With HSE06, we obtain for Mg on Ge's site in diamond-cubic Ge (Fd-3m) (at the measured lattice, charge -1, spin 1/2, about Cs symmetry, nucleus: Ge with 4 Ge at 2.45 Å, 3.88 Å from the atom with the most spin, mean of 2 alike) (remark: not fully relaxed; probably depends on the cell's size; sensitive to the k-mesh; the isotropic part lacks core polarization) a principal ⁷³Ge hyperfine value (smallest in size) of -0.03 MHz, a principal ⁷³Ge hyperfine value (middle in size) of 0.15 MHz and a principal ⁷³Ge hyperfine value (largest in size) of -6.92 MHz.